monoclinic NbSbO₅ in C2/c, monoclinic was studied in r2SCAN, where its average atomic basin volume of niobium from Bader analysis equals 9.1 Å³, its average atomic basin volume of antimony from Bader analysis equals 8.8 Å³ and its average atomic basin volume of oxygen from Bader analysis equals 13.6 Å³.

Within r2SCAN+rVV10, rhombohedral Ca₂PdGa in R3m, rhombohedral is found to have an EFG tensor eigenvalue Vzz for Pd of 8.48 ×10²¹ V/m², an electric field gradient asymmetry η at the palladium nucleus of 0.00, a magnitude of CQ(Pd) of 135 MHz, a highest Pd NQR frequency of 40.6 MHz, an EFG tensor eigenvalue Vzz for Ga of 10.8 ×10²¹ V/m² and an electric field gradient asymmetry η at the gallium nucleus of 0.00.